Computed values

Task: estimate the r2SCAN ΔSCF on r2SCAN+rVV10 geometries result for a surface Hf atom (bonded to 6 O, and to O of the adsorbate; 1.3 Å below the adsorbate-free surface's top heavy atom) beside intact adsorbed EtOH on clean monoclinic HfO2(-111) surface (surface concentration Γ = 0.76 nm⁻²) (remark: its lab check passed, but had no case like this; its calibration, in a metal, may not carry over; less sure for a transition metal in a compound).
Answer: BE(Hf 4f7/2) relative to E_vac of the surface prior to adsorption (single-line experimental calibration) 21.64 eV

Task: estimate the PBEsol ΔSCF on r2SCAN+rVV10 geometries result for a Hf atom (in C2H8AlHfO3; bonded to 3 O, and to 2 O of the surface) of the adsorbed product of the step Hf-O-H* + AlMe3 → Hf-O-AlMe2* + CH4 (earlier: HfCl4 binds at O-H and loses Cl as HCl, then H2O replaces the grafted group's Cl with OH, releasing HCl (three times)) on (101) surface of α-cristobalite SiO2 with a single-silanol density of 4.9 nm⁻² (surface concentration Γ = 0.61 nm⁻²) (remark: its lab check passed, but had no case like this; its calibration, in a metal, may not carry over; the product may have lower forms; less sure for a transition metal in a compound).
Answer: BE(Hf 4f7/2) relative to E_vac of the surface prior to adsorption (single-line experimental calibration) 22.54 eV